formula & symmetry & case & method & lowest optical phonon at the zone centre (negative if imaginary) [cm⁻¹] \\
\hline
CaSTe4 & Cmcm & - & PBEsol & -45.13 \\
CaCu5-type SrCu5 & P6/mmm & - & LDA & 84.57 \\
TiTaWAl$_{5}$ & P4/mmm, tetragonal & - & PBEsol & 119.7 \\
VC$_{2}$ & P6/mmm, hexagonal & on the lattice of VB2 & PBEsol & -479.0 \\